Relaxed structures from a DFT study of Mo on Mg's site in MgZn7Se8 (F-43m)

They can include metastable forms and reference structures, such as a clean host or a free molecule. Learned potentials proposed many of the starting structures, and made any amorphous part.

A periodic cell (Mg3MoSe32Zn28, charge -2), relaxed in HSE06:
64
Lattice="0 11.4043 0 -11.4043 0 0 0 0 11.4043" pbc="T T T"
Zn -8.569 2.831 0.026
Mg -5.713 5.689 0.019
Mo -0.163 11.238 0.166
Se -10.032 1.371 1.35
Se -4.259 1.457 1.406
Se -1.412 4.289 1.424
Se -9.944 7.143 1.407
Se -4.242 7.159 1.442
Se -7.112 9.988 1.425
Se -7.157 4.245 1.481
Se -1.563 9.839 1.577
Zn -8.569 0.051 2.799
Zn -11.35 2.834 2.8
Zn -5.678 2.866 2.847
Zn -8.535 5.724 2.848
Zn -2.833 5.712 2.844
Zn -5.688 8.567 2.844
Zn -2.85 0.054 2.866
Zn -11.349 8.55 2.866
Se -7.143 1.458 4.242
Se -9.943 4.26 4.242
Se -1.391 1.458 4.273
Se -4.26 4.294 4.273
Se -7.108 7.141 4.273
Se -1.434 7.157 4.256
Se -9.943 10.008 4.272
Se -4.243 9.967 4.255
Zn -11.382 0.018 5.707
Zn -8.548 2.853 5.7
Zn -2.834 2.866 5.689
Zn -5.691 5.71 5.707
Mg -0.005 5.687 5.722
Zn -8.535 8.566 5.688
Zn -2.832 8.569 5.702
Mg -5.714 11.395 5.721
Se -9.962 1.438 7.129
Se -4.234 1.457 7.149
Se -7.115 4.286 7.126
Se -4.258 7.141 7.121
Se -9.944 7.167 7.149
Se -1.411 9.991 7.123
Se -1.469 4.246 7.166
Se -7.154 9.931 7.166
Zn -2.831 5.723 8.549
Zn -5.678 8.568 8.549
Zn -2.791 0.053 8.575
Zn -0.012 2.835 8.579
Zn -5.69 2.851 8.56
Zn -8.55 5.711 8.56
Zn -11.348 8.611 8.574
Zn -8.565 11.387 8.579
Se -7.115 1.436 9.977
Se -1.341 1.375 10.036
Se -9.964 4.285 9.977
Se -4.233 4.26 9.955
Se -1.39 7.141 9.957
Se -7.143 7.169 9.955
Se -4.26 10.01 9.956
Se -10.027 10.059 10.036
Zn -5.693 0.016 11.401
Zn -2.79 2.835 11.36
Zn -11.383 5.708 11.401
Zn -8.567 8.612 11.361
Zn -2.849 8.552 11.358

A periodic cell (Mg3MoSe32Zn28, charge -2, net moment 4 μB), relaxed in HSE06:
64
Lattice="0 11.4043 0 -11.4043 0 0 0 0 11.4043" pbc="T T T"
Zn -8.548 2.853 0.008
Mg -5.706 5.695 0.003
Mo -0.103 11.298 0.098
Se -4.262 1.44 1.422
Se -1.412 4.289 1.425
Se -9.962 7.139 1.422
Se -7.112 9.989 1.425
Se -9.915 1.486 1.462
Se -7.146 4.255 1.467
Se -4.259 7.142 1.459
Se -1.57 9.83 1.587
Zn -8.558 0.023 2.83
Zn -11.377 2.843 2.83
Zn -5.683 2.86 2.847
Zn -8.54 5.718 2.847
Zn -2.85 0.018 2.864
Zn -2.841 5.707 2.852
Zn -11.383 8.55 2.864
Zn -5.694 8.56 2.852
Se -7.14 1.467 4.249
Se -9.934 4.261 4.249
Se -1.409 1.44 4.275
Se -4.266 4.285 4.277
Se -7.116 7.135 4.277
Se -1.449 7.141 4.272
Se -9.961 9.991 4.275
Se -4.26 9.952 4.272
Zn -11.39 0.011 5.7
Mg -5.706 0.007 5.716
Zn -8.543 2.858 5.704
Zn -2.835 2.861 5.695
Mg -11.394 5.695 5.716
Zn -5.688 5.713 5.701
Zn -8.54 8.565 5.694
Zn -2.84 8.561 5.707
Se -9.962 1.439 7.126
Se -7.114 4.287 7.125
Se -4.265 7.136 7.129
Se -1.412 9.989 7.124
Se -4.239 1.467 7.151
Se -1.456 4.256 7.157
Se -9.934 7.162 7.151
Se -7.144 9.945 7.157
Zn -8.544 0.003 8.557
Zn -2.82 0.023 8.568
Zn -11.398 2.856 8.557
Zn -5.692 2.857 8.556
Zn -8.544 5.709 8.555
Zn -2.835 5.719 8.553
Zn -11.378 8.581 8.568
Zn -5.682 8.566 8.553
Se -1.455 1.495 9.919
Se -4.239 4.262 9.945
Se -7.139 7.162 9.946
Se -9.906 9.946 9.919
Se -7.114 1.439 9.975
Se -9.962 4.287 9.975
Se -1.409 7.139 9.974
Se -4.262 9.992 9.974
Zn -5.688 0.01 11.403
Zn -2.82 2.846 11.39
Zn -11.39 5.713 11.403
Zn -8.556 8.581 11.39
Zn -2.847 8.554 11.396

A periodic cell (Mg3MoSe32Zn28, net moment 2 μB), relaxed in HSE06:
64
Lattice="0 11.4043 0 -11.4043 0 0 0 0 11.4043" pbc="T T T"
Mo -0.071 11.283 0.101
Se -9.975 1.44 1.371
Se -4.265 1.434 1.414
Se -7.159 4.244 1.448
Se -1.42 4.281 1.419
Se -9.97 7.138 1.408
Se -7.125 9.985 1.416
Se -4.272 7.134 1.464
Se -1.557 9.855 1.559
Zn -8.567 0.02 2.819
Zn -0.003 2.834 2.827
Zn -5.695 2.854 2.839
Zn -8.553 5.704 2.836
Zn -2.9 0.011 2.894
Zn -2.849 5.694 2.851
Zn -11.381 8.515 2.886
Zn -5.718 8.549 2.852
Se -7.155 1.455 4.227
Se -9.951 4.24 4.221
Se -1.422 1.427 4.268
Se -4.271 4.272 4.274
Se -7.135 7.126 4.274
Se -1.454 7.138 4.262
Se -4.275 9.935 4.27
Se -9.969 9.99 4.264
Mg -5.706 0.013 5.71
Zn -8.543 2.86 5.678
Zn -2.842 2.852 5.702
Mg -11.386 5.693 5.708
Zn -5.699 5.702 5.695
Zn -2.85 8.548 5.705
Zn -8.551 8.562 5.697
Zn -11.401 11.402 5.695
Se -9.965 1.437 7.098
Se -7.123 4.282 7.117
Se -4.27 7.124 7.126
Se -1.421 9.98 7.119
Se -4.228 1.456 7.165
Se -1.445 4.244 7.159
Se -9.95 7.178 7.161
Se -7.152 9.949 7.152
Zn -8.539 0.028 8.529
Zn -11.369 2.858 8.54
Zn -5.693 2.859 8.544
Zn -8.543 5.722 8.541
Zn -5.69 8.558 8.545
Zn -2.811 0.019 8.57
Zn -2.841 5.701 8.551
Zn -0.001 8.575 8.565
Se -4.225 4.235 9.947
Se -7.154 7.174 9.945
Se -9.96 10.031 9.946
Se -7.112 1.433 9.968
Se -1.346 1.422 9.975
Se -9.966 4.3 9.963
Se -1.421 7.137 9.975
Se -4.263 9.987 9.967
Zn -5.697 0 11.399
Zn -2.808 2.828 11.383
Zn -8.55 2.861 11.375
Zn -11.4 5.705 11.4
Mg -5.706 5.69 11.389
Zn -2.894 8.515 11.396
Zn -8.564 8.583 11.38

A periodic cell (Mg3MoSe32Zn28, net moment 4 μB), relaxed in HSE06 with forces of up to 0.17 eV/Å left:
64
Lattice="0 11.4043 0 -11.4043 0 0 0 0 11.4043" pbc="T T T"
Zn -2.815 2.833 0.003
Mo -0.066 11.331 0.057
Se -4.258 1.422 1.419
Se -7.151 4.25 1.447
Se -1.42 4.287 1.423
Se -9.973 7.141 1.412
Se -7.146 9.994 1.407
Se -9.963 1.521 1.456
Se -4.277 7.138 1.461
Se -1.543 9.853 1.551
Zn -8.571 0.026 2.829
Zn -5.693 2.853 2.835
Zn -8.549 5.706 2.836
Zn -2.859 5.698 2.847
Zn -5.724 8.557 2.842
Zn -2.876 0.001 2.889
Zn -0.008 2.873 2.867
Zn -11.393 8.511 2.89
Se -7.151 1.459 4.229
Se -9.939 4.264 4.246
Se -1.424 1.431 4.273
Se -4.271 4.268 4.275
Se -7.13 7.129 4.27
Se -1.467 7.134 4.265
Se -4.277 9.939 4.262
Se -9.972 9.987 4.261
Zn -11.401 0.001 5.694
Mg -5.702 0.016 5.711
Zn -2.845 2.849 5.705
Zn -8.54 2.861 5.683
Mg -11.398 5.691 5.709
Zn -5.699 5.703 5.696
Zn -8.548 8.563 5.694
Zn -2.859 8.552 5.702
Se -9.959 1.432 7.103
Se -7.114 4.276 7.124
Se -4.271 7.124 7.132
Se -9.938 7.153 7.137
Se -7.148 9.952 7.15
Se -1.421 9.976 7.112
Se -4.224 1.453 7.175
Se -1.449 4.238 7.164
Zn -8.544 0.012 8.535
Zn -11.353 2.869 8.531
Zn -8.541 5.716 8.541
Zn -0.009 8.533 8.526
Zn -5.691 8.564 8.548
Zn -5.696 2.848 8.554
Zn -2.844 5.697 8.554
Zn -2.818 11.396 8.565
Se -1.376 1.455 9.94
Se -4.222 4.225 9.949
Se -7.15 7.171 9.941
Se -9.959 9.945 9.872
Se -7.128 1.428 9.974
Se -9.959 4.296 9.969
Se -1.423 7.13 9.971
Se -4.258 9.982 9.979
Zn -5.698 0.001 11.399
Zn -8.549 2.861 11.392
Zn -11.4 5.707 11.399
Mg -5.702 5.688 11.385
Zn -2.875 8.515 11.403
Zn -8.57 8.573 11.374

A periodic cell (Mg3MoSe32Zn28, charge -1, net moment 3 μB), relaxed in HSE06:
64
Lattice="0 11.4043 0 -11.4043 0 0 0 0 11.4043" pbc="T T T"
Zn -5.698 0.003 0.005
Zn -8.586 2.848 0.027
Zn -8.593 8.618 0.011
Mo -11.333 11.021 0.028
Se -10.002 1.457 1.403
Se -4.278 1.454 1.423
Se -1.429 4.291 1.425
Se -9.981 7.139 1.417
Se -4.269 7.145 1.45
Se -7.127 10.002 1.429
Se -7.158 4.256 1.458
Se -1.619 9.908 1.559
Zn -8.622 0.037 2.786
Zn -11.38 2.853 2.816
Zn -8.556 5.712 2.844
Zn -11.392 8.616 2.813
Zn -5.707 8.563 2.839
Zn -2.899 0.044 2.902
Zn -5.71 2.859 2.853
Zn -2.854 5.718 2.852
Se -7.168 1.455 4.233
Se -9.938 4.249 4.239
Se -1.441 7.175 4.233
Se -1.415 1.451 4.276
Se -4.269 4.279 4.28
Se -7.126 7.134 4.268
Se -4.271 9.944 4.266
Se -9.971 10.002 4.278
Zn -11.401 0.005 5.705
Mg -5.687 0.028 5.701
Zn -8.547 2.857 5.697
Zn -2.844 2.853 5.713
Zn -5.702 5.703 5.699
Mg -0.014 5.683 5.684
Zn -8.559 8.561 5.696
Zn -2.851 8.553 5.695
Se -9.978 1.452 7.121
Se -7.121 4.28 7.132
Se -9.949 7.134 7.121
Se -4.27 7.125 7.128
Se -7.122 9.945 7.119
Se -1.441 9.993 7.117
Se -4.218 1.455 7.185
Se -1.449 4.237 7.174
Zn -8.491 0.047 8.493
Zn -0.019 8.55 8.518
Zn -2.785 0.027 8.622
Zn -0.017 2.821 8.605
Zn -5.695 2.85 8.558
Zn -8.553 5.716 8.555
Zn -2.847 5.698 8.556
Zn -5.708 8.553 8.552
Se -9.825 9.887 9.745
Se -4.225 4.23 9.949
Se -7.124 1.445 9.986
Se -9.975 4.286 9.974
Se -1.426 7.137 9.972
Se -7.162 7.171 9.962
Se -4.283 9.991 9.963
Se -1.345 1.375 10.056
Zn -2.796 2.819 11.389
Mg -5.704 5.686 11.388
Zn 0.001 5.707 11.402
Zn -2.869 8.562 11.392

A periodic cell (Mg3MoSe32Zn28, charge -1, net moment 5 μB), relaxed in HSE06 with forces of up to 0.11 eV/Å left:
64
Lattice="0 11.4043 0 -11.4043 0 0 0 0 11.4043" pbc="T T T"
Zn -5.702 0.006 -0.001
Zn -8.575 2.844 0.016
Zn -2.864 8.562 0.002
Mo -11.331 11.09 0.051
Se -4.282 1.449 1.424
Se -9.955 1.469 1.443
Se -1.427 4.284 1.421
Se -9.982 7.15 1.413
Se -7.133 9.994 1.423
Se -7.163 4.259 1.453
Se -4.27 7.141 1.452
Se -1.605 9.889 1.577
Zn -8.583 0.037 2.822
Zn -11.389 2.842 2.825
Zn -5.712 2.867 2.848
Zn -8.564 5.716 2.837
Zn -2.852 5.713 2.849
Zn -5.712 8.559 2.839
Zn -0.01 8.586 2.831
Zn -2.899 0.031 2.894
Se -7.155 1.469 4.245
Se -9.945 4.253 4.233
Se -1.427 1.447 4.278
Se -4.272 4.283 4.278
Se -7.13 7.13 4.266
Se -1.454 7.15 4.255
Se -4.278 9.941 4.269
Se -9.975 9.994 4.268
Mg -5.691 0.028 5.698
Zn -0.001 0.007 5.701
Zn -8.554 2.864 5.694
Zn -2.846 2.861 5.716
Zn -5.701 5.708 5.702
Mg -0.009 5.681 5.691
Zn -8.559 8.558 5.692
Zn -2.849 8.555 5.698
Se -9.977 1.448 7.117
Se -7.122 4.282 7.127
Se -9.945 7.133 7.122
Se -4.267 7.128 7.13
Se -7.122 9.943 7.114
Se -1.432 9.99 7.121
Se -4.235 1.462 7.166
Se -1.449 4.247 7.172
Zn -8.502 0.033 8.497
Zn -11.401 8.554 8.528
Zn -2.81 0.031 8.595
Zn -0.024 2.82 8.594
Zn -5.69 2.858 8.557
Zn -8.555 5.711 8.555
Zn -2.84 5.706 8.562
Zn -5.704 8.554 8.553
Se -9.813 9.879 9.778
Se -4.225 4.24 9.95
Se -7.139 7.143 9.946
Se -7.122 1.445 9.974
Se -1.408 1.417 9.99
Se -9.978 4.281 9.973
Se -1.42 7.149 9.976
Se -4.277 9.99 9.968
Zn -2.806 2.817 11.381
Mg -5.697 5.682 11.393
Zn -0.001 5.709 11.401
Zn -8.569 8.584 11.39

A periodic cell (Mg3MoSe32Zn28, charge +1, net moment 3 μB), relaxed in HSE06:
64
Lattice="0 11.4043 0 -11.4043 0 0 0 0 11.4043" pbc="T T T"
Zn -2.871 2.858 0.032
Zn -8.543 8.531 0.029
Se -9.972 1.415 1.412
Se -4.283 1.418 1.423
Se -7.162 4.239 1.449
Se -1.423 4.274 1.419
Se -9.98 7.118 1.419
Se -7.123 9.972 1.421
Se -1.413 9.999 1.396
Se -4.229 7.167 1.451
Zn -8.553 5.693 2.85
Zn -2.862 0.026 2.857
Zn -5.705 2.849 2.852
Zn -0.043 2.857 2.866
Zn -2.851 5.699 2.851
Zn -11.365 8.538 2.856
Zn -5.701 8.541 2.853
Zn -8.54 11.365 2.863
Se -7.166 1.449 4.235
Se -9.954 4.229 4.229
Se -1.447 7.171 4.227
Se -4.23 9.943 4.229
Se -1.424 1.415 4.279
Se -4.27 4.271 4.272
Se -7.128 7.123 4.273
Se -9.98 9.974 4.277
Zn -8.555 2.845 5.7
Zn -2.85 2.847 5.705
Zn -5.702 5.694 5.7
Mg 0.001 5.703 5.697
Zn -8.55 8.544 5.703
Zn -2.853 8.543 5.698
Mg -5.695 11.394 5.694
Zn -0.001 11.392 5.702
Se -9.979 1.416 7.121
Se -7.13 4.271 7.125
Se -4.271 7.123 7.123
Se -1.422 9.974 7.122
Se -4.236 1.449 7.164
Se -1.445 4.232 7.167
Se -9.952 7.168 7.169
Se -7.161 9.945 7.16
Zn -8.536 0.021 8.533
Zn -5.704 2.848 8.549
Zn -11.367 2.857 8.537
Zn -2.852 5.692 8.549
Zn -5.703 8.54 8.546
Zn -0.041 8.532 8.543
Zn -2.868 11.364 8.539
Zn -8.553 5.696 8.55
Se -4.237 4.235 9.948
Se -7.166 7.161 9.947
Se -7.121 1.419 9.974
Se -1.43 1.408 9.988
Se -9.979 4.275 9.978
Se -1.423 7.116 9.979
Se -9.978 9.989 9.988
Se -4.282 9.971 9.977
Mo -11.392 0.011 11.395
Zn -8.532 2.864 11.371
Mg -5.695 5.705 11.403
Zn -0.001 5.693 11.403
Zn -2.859 8.537 11.37
Zn -5.704 11.393 11.403

A periodic cell (Mg3MoSe32Zn28, charge +4), relaxed in DD-RSH-CAM with forces of up to 0.16 eV/Å left:
64
Lattice="0 11.4043 0 -11.4043 0 0 0 0 11.4043" pbc="T T T"
Zn -2.965 2.962 0.13
Zn -8.44 8.437 0.129
Se -1.302 10.099 1.301
Se -10.052 1.349 1.351
Se -4.299 1.417 1.411
Se -1.415 4.294 1.414
Se -9.984 7.103 1.412
Se -7.107 9.986 1.414
Se -7.163 4.239 1.451
Se -4.237 7.164 1.461
Zn -5.707 2.867 2.865
Zn -8.534 5.694 2.865
Zn -2.867 5.696 2.866
Zn -5.705 8.534 2.867
Zn -2.988 0.156 2.987
Zn -0.129 2.962 2.963
Zn -11.247 8.415 2.984
Zn -8.439 11.273 2.962
Se -7.162 1.459 4.237
Se -9.942 4.24 4.237
Se -1.462 7.163 4.237
Se -4.239 9.94 4.238
Se -1.412 1.417 4.297
Se -4.273 4.273 4.272
Se -7.127 7.126 4.273
Se -9.983 9.987 4.296
Zn -11.399 -0.001 5.708
Mg -5.701 -0.001 5.7
Zn -8.533 2.868 5.701
Zn -2.866 2.868 5.706
Mg -11.402 5.702 5.699
Zn -5.699 5.7 5.697
Zn -8.532 8.534 5.706
Zn -2.867 8.534 5.705
Se -9.979 1.422 7.102
Se -7.122 4.279 7.121
Se -4.274 7.126 7.125
Se -1.415 9.986 7.107
Se -4.238 1.459 7.16
Se -1.452 4.238 7.162
Se -9.942 7.163 7.161
Se -7.164 9.949 7.163
Zn -8.448 0.127 8.446
Zn -11.274 2.954 8.444
Zn -0.129 8.437 8.439
Zn -2.964 11.273 8.438
Zn -5.701 2.868 8.532
Zn -8.533 5.7 8.532
Zn -2.867 5.695 8.533
Zn -5.707 8.534 8.531
Se -4.238 4.24 9.942
Se -7.162 7.164 9.941
Se -7.103 1.422 9.977
Se -9.978 4.297 9.977
Se -1.413 7.103 9.983
Se -4.297 9.987 9.982
Se -1.352 1.348 10.052
Se -10.053 10.049 10.052
Zn -2.983 8.417 11.249
Zn -8.446 2.955 11.273
Mo -11.38 0.02 11.38
Zn -5.71 -0.001 11.397
Zn -11.399 5.69 11.397
Mg -5.699 5.702 11.4

A periodic cell (Mg3MoSe32Zn28, charge +3, net moment 1 μB), relaxed in DD-RSH-CAM:
64
Lattice="0 11.4043 0 -11.4043 0 0 0 0 11.4043" pbc="T T T"
Zn -2.924 2.916 0.094
Zn -8.487 8.475 0.094
Se -10.001 1.357 1.35
Se -1.377 10.072 1.317
Se -4.292 1.414 1.417
Se -7.159 4.238 1.442
Se -1.418 4.286 1.419
Se -9.986 7.103 1.417
Se -4.229 7.167 1.449
Se -7.112 9.976 1.419
Zn -2.925 0.101 2.929
Zn -5.708 2.86 2.858
Zn -0.108 2.928 2.936
Zn -8.536 5.691 2.855
Zn -2.865 5.696 2.858
Zn -11.289 8.451 2.945
Zn -5.696 8.532 2.863
Zn -8.483 11.3 2.923
Se -7.165 1.448 4.234
Se -9.945 4.232 4.233
Se -1.458 7.16 4.237
Se -4.233 9.945 4.233
Se -1.417 1.415 4.295
Se -4.273 4.269 4.272
Se -7.127 7.123 4.272
Se -9.984 9.978 4.292
Zn -8.539 2.854 5.698
Zn -2.863 2.854 5.707
Mg -11.4 5.697 5.699
Zn -5.7 5.696 5.699
Zn -8.535 8.539 5.705
Zn -2.865 8.537 5.703
Zn -11.403 11.397 5.704
Mg -5.697 11.399 5.694
Se -9.982 1.417 7.107
Se -7.126 4.272 7.123
Se -4.274 7.122 7.127
Se -1.417 9.978 7.109
Se -4.24 1.448 7.163
Se -1.452 4.233 7.163
Se -9.944 7.162 7.163
Se -7.16 9.951 7.16
Zn -8.485 0.087 8.478
Zn -11.306 2.919 8.474
Zn -5.703 2.857 8.541
Zn -8.537 5.698 8.541
Zn -2.866 5.689 8.542
Zn -5.709 8.534 8.537
Zn -0.107 8.46 8.467
Zn -2.925 11.301 8.477
Se -7.112 1.415 9.978
Se -1.415 1.355 10.049
Se -4.242 4.234 9.95
Se -9.981 4.287 9.975
Se -1.417 7.101 9.979
Se -7.165 7.161 9.95
Se -10.004 10.037 10.049
Se -4.292 9.978 9.979
Zn -8.484 2.916 11.307
Zn -2.916 8.476 11.299
Mo -11.39 0.014 11.384
Zn -11.403 5.689 11.4
Mg -5.695 5.706 11.402
Zn -5.705 11.396 11.401

A periodic cell (Mg3MoSe32Zn28, charge +2, net moment 2 μB), relaxed in DD-RSH-CAM with forces of up to 0.13 eV/Å left:
64
Lattice="0 11.4043 0 -11.4043 0 0 0 0 11.4043" pbc="T T T"
Zn -2.896 2.89 0.068
Zn -8.512 8.506 0.068
Se -10.004 1.398 1.402
Se -4.286 1.42 1.421
Se -7.156 4.245 1.442
Se -1.421 4.284 1.42
Se -9.98 7.114 1.421
Se -4.232 7.169 1.446
Se -7.117 9.979 1.421
Se -1.374 10.028 1.373
Zn -2.885 0.065 2.884
Zn -5.707 2.857 2.855
Zn -0.069 2.891 2.895
Zn -8.544 5.694 2.856
Zn -2.857 5.705 2.856
Zn -11.337 8.516 2.883
Zn -5.696 8.543 2.857
Zn -8.511 11.333 2.895
Se -7.162 1.448 4.239
Se -9.953 4.239 4.239
Se -1.447 7.169 4.232
Se -4.233 9.954 4.232
Se -1.422 1.42 4.285
Se -4.272 4.274 4.271
Se -7.126 7.128 4.271
Se -9.98 9.978 4.286
Zn -8.547 2.854 5.7
Zn -2.856 2.857 5.706
Mg -11.403 5.709 5.693
Zn -5.7 5.699 5.699
Zn -8.542 8.543 5.707
Zn -2.858 8.543 5.695
Mg -5.693 11.402 5.693
Zn 0.001 11.401 5.703
Se -9.98 1.421 7.117
Se -7.126 4.274 7.125
Se -4.272 7.128 7.125
Se -1.422 9.979 7.116
Se -4.239 1.448 7.161
Se -1.443 4.245 7.156
Se -9.953 7.162 7.162
Se -7.157 9.958 7.156
Zn -8.511 0.058 8.51
Zn -11.343 2.89 8.509
Zn -5.701 2.854 8.546
Zn -8.546 5.7 8.545
Zn -2.857 5.694 8.542
Zn -5.708 8.543 8.542
Zn -0.069 8.506 8.511
Zn -2.895 11.333 8.511
Se -7.118 1.421 9.979
Se -1.402 1.397 10.004
Se -4.24 4.239 9.952
Se -9.979 4.283 9.978
Se -1.422 7.114 9.979
Se -7.163 7.162 9.952
Se -10.005 10 10.004
Se -4.287 9.978 9.979
Zn -8.51 2.891 11.342
Zn -2.884 8.517 11.336
Mo -11.386 0.017 11.386
Mg -5.693 5.709 11.401
Zn 0.001 5.698 11.402
Zn -5.704 11.401 11.402

A periodic cell (Mg3MoSe32Zn28, charge +1, net moment 3 μB), relaxed in DD-RSH-CAM:
64
Lattice="0 11.4043 0 -11.4043 0 0 0 0 11.4043" pbc="T T T"
Zn -2.84 2.847 0.02
Zn -8.554 8.562 0.021
Mo -0.084 11.319 0.076
Se -9.973 1.428 1.344
Se -4.268 1.422 1.417
Se -7.153 4.248 1.435
Se -1.418 4.28 1.417
Se -9.978 7.133 1.417
Se -7.12 9.982 1.417
Se -4.274 7.128 1.458
Se -1.538 9.862 1.547
Zn -0.024 2.848 2.841
Zn -5.701 2.853 2.838
Zn -8.547 5.7 2.839
Zn -8.552 11.378 2.84
Zn -2.913 0.024 2.914
Zn -2.857 5.69 2.856
Zn -11.376 8.488 2.913
Zn -5.711 8.544 2.856
Se -7.164 1.446 4.221
Se -9.955 4.238 4.22
Se -1.419 1.422 4.269
Se -4.275 4.266 4.273
Se -7.134 7.125 4.274
Se -1.46 7.125 4.275
Se -4.277 9.941 4.276
Se -9.977 9.982 4.269
Mg -5.706 0.021 5.705
Zn -8.538 2.863 5.679
Zn -2.841 2.855 5.7
Mg -11.38 5.696 5.705
Zn -5.699 5.7 5.697
Zn -2.859 8.543 5.709
Zn -8.544 8.56 5.7
Zn -11.4 11.403 5.695
Se -9.965 1.434 7.093
Se -7.123 4.278 7.122
Se -4.276 7.125 7.133
Se -1.419 9.982 7.118
Se -4.223 1.448 7.163
Se -1.438 4.251 7.15
Se -9.954 7.179 7.163
Se -7.15 9.963 7.151
Zn -8.514 0.062 8.512
Zn -11.338 2.888 8.511
Zn -5.68 2.863 8.539
Zn -8.537 5.722 8.538
Zn -2.841 5.702 8.547
Zn -5.699 8.56 8.546
Zn -0.023 8.561 8.55
Zn -2.841 11.379 8.549
Se -7.096 1.434 9.966
Se -1.341 1.435 9.962
Se -4.222 4.238 9.955
Se -9.966 4.305 9.966
Se -1.418 7.135 9.978
Se -7.164 7.181 9.954
Se -4.266 9.983 9.977
Se -9.967 10.06 9.964
Zn -8.518 2.882 11.34
Zn -11.401 5.705 11.399
Mg -5.705 5.697 11.38
Zn -2.907 8.493 11.379
Zn -5.695 11.402 11.399

A periodic cell (Mg3MoSe32Zn28), relaxed in DD-RSH-CAM:
64
Lattice="0 11.4043 0 -11.4043 0 0 0 0 11.4043" pbc="T T T"
Mg -5.697 5.706 0
Zn 0 5.7 0
Zn -5.701 11.4 0
Se -9.971 1.431 1.423
Se -4.274 1.425 1.422
Se -7.149 4.252 1.448
Se -1.424 4.274 1.422
Se -9.976 7.127 1.422
Se -4.244 7.157 1.449
Se -7.128 9.977 1.423
Se -1.424 9.978 1.423
Zn -8.555 -0.001 2.847
Zn -2.848 0 2.845
Zn -5.7 2.848 2.849
Zn 0 2.845 2.847
Zn -8.555 5.7 2.849
Zn -2.849 5.699 2.848
Zn -11.401 8.556 2.844
Zn -5.703 8.551 2.849
Se -7.152 1.449 4.248
Se -9.954 4.249 4.248
Se -1.45 7.157 4.244
Se -4.246 9.951 4.244
Se -1.424 1.424 4.273
Se -4.273 4.275 4.273
Se -7.126 7.127 4.272
Se -9.976 9.978 4.272
Zn -8.554 2.848 5.701
Zn -2.849 2.847 5.7
Zn -5.701 5.7 5.7
Mg -0.001 5.706 5.696
Zn -8.553 8.552 5.699
Zn -2.85 8.552 5.702
Mg -5.697 11.401 5.696
Zn 0 11.399 5.701
Se -9.976 1.424 7.124
Se -7.126 4.274 7.124
Se -1.448 4.251 7.149
Se -4.273 7.127 7.125
Se -7.149 9.953 7.149
Se -1.423 9.977 7.127
Se -4.249 1.448 7.151
Se -9.952 7.152 7.151
Zn -8.549 -0.001 8.549
Zn -11.4 2.851 8.549
Zn -5.703 2.847 8.552
Zn -8.553 5.697 8.552
Zn -2.849 5.699 8.553
Zn -11.402 8.552 8.555
Zn -5.7 8.551 8.552
Zn -2.847 11.402 8.554
Se -7.125 1.424 9.976
Se -1.424 1.43 9.97
Se -4.25 4.25 9.952
Se -9.976 4.276 9.976
Se -1.423 7.126 9.975
Se -7.152 7.152 9.952
Se -9.971 9.977 9.97
Se -4.273 9.978 9.975
Mo -11.397 0.004 11.397
Zn -2.849 2.846 11.4
Zn -8.549 2.852 11.401
Zn -8.556 8.553 11.401
Zn -2.845 8.555 11.4

A periodic cell (Mg3MoSe32Zn28, net moment 4 μB), relaxed in DD-RSH-CAM:
64
Lattice="0 11.4043 0 -11.4043 0 0 0 0 11.4043" pbc="T T T"
Mo -0.024 0.042 0.024
Zn -0.001 5.698 0
Zn -2.865 8.548 0.003
Zn -8.57 8.579 0.006
Zn -5.699 11.402 0
Se -4.27 1.425 1.419
Se -1.414 4.25 1.412
Se -7.14 4.264 1.445
Se -9.982 7.136 1.42
Se -4.252 7.131 1.45
Se -7.112 9.971 1.426
Se -9.852 1.433 1.488
Se -1.505 9.919 1.504
Zn -11.382 2.827 2.841
Zn -5.694 2.857 2.841
Zn -8.548 5.707 2.841
Zn -2.843 5.68 2.842
Zn -5.698 8.533 2.849
Zn -0.004 8.548 2.865
Zn -8.506 11.372 2.899
Zn -2.879 11.402 2.878
Se -9.948 4.253 4.238
Se -1.421 1.425 4.27
Se -7.127 1.464 4.263
Se -4.272 4.275 4.271
Se -7.128 7.125 4.28
Se -1.451 7.13 4.251
Se -4.265 9.934 4.264
Se -9.975 9.968 4.285
Zn -8.545 2.86 5.694
Zn -2.843 2.856 5.694
Mg -11.389 5.707 5.702
Zn -5.699 5.698 5.698
Zn -8.553 8.545 5.709
Zn -2.851 8.533 5.696
Mg -5.703 11.397 5.702
Zn -0.001 11.402 5.698
Se -9.973 1.435 7.106
Se -4.264 1.464 7.126
Se -7.128 4.286 7.127
Se -1.446 4.263 7.14
Se -4.28 7.125 7.127
Se -7.15 9.95 7.149
Se -1.427 9.97 7.11
Se -9.959 7.164 7.171
Zn -8.525 0.038 8.524
Zn -11.397 2.855 8.534
Zn -5.695 2.86 8.544
Zn -2.843 5.707 8.547
Zn -2.9 11.371 8.505
Zn -8.558 5.698 8.558
Zn -5.71 8.545 8.552
Zn -0.008 8.577 8.568
Se -1.486 1.43 9.851
Se -4.238 4.252 9.948
Se -9.946 10.03 9.942
Se -7.108 1.435 9.973
Se -9.979 4.269 9.978
Se -1.422 7.135 9.981
Se -7.173 7.165 9.959
Se -4.286 9.968 9.975
Zn -2.841 2.825 11.38
Zn -8.535 2.855 11.397
Mg -5.702 5.707 11.388
